DFT results

Q: What does r2SCAN+rVV10 give for Ni_1 on monolayer MoTe2?
A: The minimum adatom–Te distance at the TS of the lowest-barrier hop is 2.29 Å, the saddle-point height over the outermost atom of the clean surface, lowest-energy hopping path is 1.08 Å, the q_Bader at the saddle point of the easiest hop is 0.05 e and the absolute value of the Hirshfeld-projected spin moment on the adatom, easiest-hop TS is 0.00 Bohr magnetons.

Q: What does r²SCAN give for Ti diffusing by the vacancy mechanism in Nb4N3 (I4/mmm, no. 139) (on Nb's site, paired with a vacancy of Nb) (remark: not checked against measurements; activation energies built on it missed their lab check)?
A: The in-plane migration barrier, (001) plane is 3.55 eV, the upper bound on the migration barrier for three-dimensional diffusion is 4.22 eV and the energy of the highest solute–vacancy exchange transition state above the lowest-energy solute–vacancy pair is 3.55 eV.

Q: What does r²SCAN give for P on N's site next to interstitial Be in wurtzite GaN (P63mc) (charge +2, Cs symmetry, local vibrational mode: the 2nd highest of 6) (remark: may lie within the host's longitudinal optical band)?
A: The harmonic frequency is 785 cm-1.

Task: estimate the r²SCAN result for a Ta_Si substitutional defect at the Σ5 (310)[001] symmetric tilt GB in NiSi2 (fluorite) (substituting on the most compressed Si site, one solute atom per 0.92 nm²) (remark: not checked against measurements).
Answer: segregation energy from its most stable form, off the lattice sites beside an empty Si site, in bulk NiSi2 (negative if bound) 0.60 eV

Q: What does r²SCAN give for an O atom (bonded to 3 In and 1 Ga; 2.77 Å from the defect) at an O vacancy with one H 3.6 Å away (charge -1; as H on metal; the missing O was bonded to 2 In and 1 Zn; the metals nearest to the vacant site are In at 1.6 Å, In at 2.1 Å, In at 2.2 Å, Zn at 2.6 Å and Zn at 3.1 Å) in amorphous oxide with a metal composition of In:Ga:Zn = 3:1:1 (remark: such values missed their lab check; a learned potential made the glass; it may ionize in a larger cell; metals trap two of the electrons, and in HSE06 such forms are almost never as stable as charge +1)?
A: The ¹⁷O C_Q is -1.97 MHz and the electric-field-gradient (EFG) asymmetry η is 0.40.

Q: What does r2SCAN+rVV10//rev-vdW-DF2 give for SiHCH3 on Si/Ti-terminated Ti5Si3(0001) (remark: the same calculation in rev-vdW-DF2 missed its lab check; run without spin, with rev-vdW-DF2's change with spin added; the program warned about an electronic state)?
A: The ΔEf (vs. CH4(g), SiH4(g), H2(g)) is -1.16 eV.

Q: What does r2SCAN on r2SCAN+rVV10 geometries give for a Cl atom (bonded to 3 Mo of the surface) of the adsorbed product of the step MoO2Cl2 → MoO2Cl* + Cl* on Mo(110)-(2×1) with 0.5 ML of O in threefold hollow sites (coverage 0.89 per nm²) (remark: the product may have lower forms)?
A: The ground-state partial charge on Cl from Bader analysis is -0.53 e, the Bader atomic charge q(Cl) in the core-hole final state, hole charge counted is -0.02 e and the ΔN_Bader of the adsorbate (core-hole state minus ground state, overestimates charge transfer) is 0.55.

Q: What does r2SCAN ΔSCF on r2SCAN+rVV10 geometries give for a Cl atom (bonded to Si; one of 2 alike) of intact adsorbed SiCl4 on hydroxylated anatase TiO2(001) surface (4.7 terminal OH/nm²) (coverage 0.78 per nm²) (remark: its lab check passed, but had no case like this; the real surface's full reconstruction is left out)?
A: The EB(Cl 2p3/2) (adsorbate-free surface E_vac = 0, calibrated to one experimental line) is 205.06 eV.

Q: What does r²SCAN give for the point defect P_Al in aluminium nitride (charge -2, Cs symmetry)?
A: The average distance between the defect P atom and 2 neighboring N atoms is 1.844 Å and the net integrated spin magnetization is 0 Bohr magnetons.

Task: estimate the HSE result for the point defect C_Mg in ordered Mg0.5Zn0.5Se (P-4m2, no. 115) (an ordered alloy) (remark: the host's gap may be too narrow).
Answer: (2+/+) double donor level above the valence band 1.17 eV, (2+/+) double donor level below the conduction band 1.77 eV, (-/2-) double acceptor level above the valence band 2.61 eV and (-/2-) double acceptor level below the conduction band 0.33 eV

Task: estimate the r2SCAN+rVV10 result for the Ir(111)/w-Al0.67Sc0.33N(0001)/Ir(111) capacitor in short circuit (8 cation planes thick, ordered alloy with zigzag chains of the rarer cation, fcc Ir strained to fit the film, abrupt single-domain model, polarized from bottom to top, with one N moved from the film's outermost layer into the electrode at the top interface, one per 55 Å², neutral cell) (remark: not checked against measurements).
Answer: energy with that N displaced into the electrode, relative to leaving it in place 3.26 eV, defect-to-bottom-electrode electron transfer (Bader, electrode atoms only) 0.05, ΔNe (Bader, defect to top electrode's own atoms) 0.54, AIM charge of the moved N -0.83 e and depth of the moved N beyond the electrode's first metal plane 1.44 Å

Task: estimate the rev-vdW-DF2 result for CH3CH(CH3)NH adsorbed on Ni/Si-terminated NiSi(010) (axes b < a < c).
Answer: minimum adsorbate–surface N–Si distance 1.95 Å, adsorbate C–C bond length 1.52 Å and d(C–N) in the adsorbate 1.50 Å

Task: estimate the ωB97M-V//r2SCAN+rVV10 result for the ligand transfer F* + Ga(CH3)3 → CH3* + GaF(CH3)2, which hands CH3 to a top Sc atom (originally bonded to 5 F) on ScF3(100) at its fivefold site (1.62 nm² cell) (remark: not checked against measurements).
Answer: reactant adsorption energy before reaction (negative means binding) -1.37 eV, overall reaction energy, separated reactants to separated products 1.41 eV, reaction energy from the separated reactants to the adsorbed products, before desorption -0.45 eV and energy to desorb the gaseous product 1.87 eV

Task: estimate the RPBE//rev-vdW-DF2 result for the fragmentation of surface-bound Si3H8 into SiH3SiH2 and SiH3 adsorbates on Si-terminated Mo3Si(110) after preadsorption of 14.8 × 10¹⁴ F atoms/cm² (1.35 nm² cell) (remark: the layer has a lower arrangement that the search missed; the surface itself rearranges; counts from the reactant's rearranged layer; the top may be too high, as its layer is in a higher form than the reactant's; may include a further rebuilding of the surface; the barrier may be too low, as DFT didn't follow the whole path; an earlier saddle may be higher).
Answer: transition-state energy referenced to the vapor-phase reactant 4.69 eV

Task: estimate the HSE06-D3(BJ)//r2SCAN+rVV10 with a ωB97M-V cluster correction result for the etch step (*Si)2(*SiH)SiH + Br(g) → (*Si)2(*SiH)Si• + HBr(g) (Br• taking H) on Si(100)-(2×1), with one H on each dimer atom (1.18 nm² cell) (remark: r2SCAN+rVV10 missed its lab check on barriers; a barrierless path may exist; a lower path may exist; semilocal DFT tends to lower or remove radicals' barriers; the product is barely a minimum; the saddle may be that of another motion).
Answer: backward activation energy Ea,b (adsorbed products as reference) 0.01 eV and overall activation energy (maximum energy rise from any state to any later state, desorption included) 0.16 eV

Task: estimate the HISS + one-dimensional multiphonon theory with HSE06 coupling result for the Vac_Hf–H_i center in baddeleyite-type hafnium(IV) oxide (net spin 0 μB at charge -1 and 1 μB at charge -2, in a metastable form at charge -2) (remark: a lower electronic state was found; one charge is never the lowest (negative U); one vibration describes it poorly; the host also self-traps holes; other routes probably dominate; such values missed their lab check badly, and real capture can be far faster).
Answer: hole capture cross section by direct multiphonon emission at 300 K for the defect in charge state -2 7.5e-23 cm²